DFT results

compound, system, method, remark, polarization switching barrier [meV per formula unit], E_reversed − E_initial (dopants fixed in place) [meV per formula unit], "½ΔP on switching, c-axis component [μC/cm2]"
polar orthorhombic (Pca21) ZrO2 with Ca on 3.12% of the cation sites and compensating vacancies on 1.56% of the O sites, "stress-free, one quasi-random Zr31CaO63 cell, uniform polarization reversal with the polar and spacer layers swapping roles", r2SCAN meta-GGA, not checked against measurements, 39.2, 17.4, 47.0